DFT results

O vacancy in BaO2 (C2/c) (in equilibrium with the phases into which the crystal would decompose) was studied in r2SCAN with HSE06 band edges (remark: further charges may be stable), where its formation energy with Fermi level in mid gap equals 0.11 eV.

Within DFT (r2SCAN), the (001) surface of UO2(IO3)2 (P21/c) (ending in O over I, half a plane of O and O, from the bulk band edges) is found to have an electron affinity of 4.5 eV.

A neutral Ag vacancy in intermetallic Ca6AgAu2 (Immm) (lattice site 2a (0 0 0), μ_Ag at the Ag-rich limit) was studied in DFT (r2SCAN), where its unrelaxed formation energy equals 0.82 eV and its change of net moment equals 0.0 μB.

Within DFT (r2SCAN), a random solid solution of Ta0.267Hf0.733C (Fm-3m) is found to have a mixing energy of -31.5 meV/atom, an interaction parameter of -0.322 eV per shared site, a density of 13.16 g/cm³ and a volume above Vegard's law of -0.4 %.

A (010) slab of strontium copper oxide (Sr2Cu2O5) (Pbam) (O termination above Sr) was studied in DFT (r2SCAN), where its outer atoms move out from slab middle (O) equals -0.35 Å.

Cu on Sc's site in CuScSb2S5 (Cmc21) was studied in r2SCAN+rVV10 with HSE06 band edges (remark: further charges may be stable), where its unpaired electrons (charge 0) equals 0.00, its unpaired electrons (charge -1) equals 1 and its unpaired electrons (charge -2) equals 0.00.

A (13-3) slab of LiGaBr4 (lithium tetrabromogallate) (P21/c) (0.5 Br (out of LiGaBr4) termination above half a layer of LiGaBr4, LiGaBr3.5 (out of LiGaBr4) and LiGaBr4, from the bulk band edges) was studied in r2SCAN+rVV10, where its ionization energy equals 7.5 eV.

Within hybrid DFT (HSE06), substitutional F on the O site complexed with substitutional Y on the Hf site in HfSiO4 (hafnium silicate) (I41/amd) (remark: the host may rearrange around F_O–Y_Hf(-2); shallow levels aren't counted) is found to have a lowest stable charge of -2 e.

the (11-1) Ba3I2S4 surface (C2/c) (I termination above S, from the bulk band edges) was studied in hybrid DFT (HSE06), where its ionization energy equals 5.3 eV.

A vacancy of O next to a vacancy of O in wurtzite ZnO (P63mc) was studied in hybrid DFT (HSE06), where its metastable transition level above valence band (+3/+2) equals 0.40 eV, its metastable transition level below conduction band (+3/+2) equals 2.14 eV, its metastable transition level above valence band (+2/+1) equals 2.04 eV, its metastable transition level below conduction band (+2/+1) equals 0.49 eV, its metastable transition level above valence band (+1/0) equals 1.55 eV and its metastable transition level below conduction band (+1/0) equals 0.98 eV.

A dilute Ga impurity in K2NiF4-type distrontium ruthenate was studied in DFT (r2SCAN) (remark: it replaces Ru; with a chemical potential of -0.86 eV for the replaced atom), where its heat of solution from its element equals -3.47 eV.

A (0001) slab of sodium manganese oxide (Na14Mn2O9) (P-3) (3 Na termination above 3 O, from the bulk band edges) was studied in r2SCAN+U, where its ionization energy equals 2.2 eV.

A Te vacancy in Ag2Se2SnTe (Cmc21) was studied in r2SCAN+rVV10 with HSE06 band edges (remark: further charges may be stable), where its unpaired electrons (charge 0) equals 0.00, its unpaired electrons (charge -1) equals 1 and its unpaired electrons (charge -2) equals 0.00.

The (010) surface of Na2CrO4 (Cmcm) (ending in half a plane of O over Na, from the bulk band edges) was studied in hybrid DFT (HSE06), where its electron affinity equals 3.9 eV.

Within DFT (r2SCAN), the (100) filled skutterudite Fe4P12Y surface (YP4 termination above 4 P) is found to have a work function of 4.5 eV.

Within hybrid DFT (HSE06), substitutional Be on the Al site in Al2O3 (alumina) (Pna21) (4a position with (x, y, z) = (0.18, 0.35, 0.2)) (remark: further charges may be stable) is found to have a transition level above valence band (0/-1) of 0.78 eV and a transition level below conduction band (0/-1) of 6.21 eV.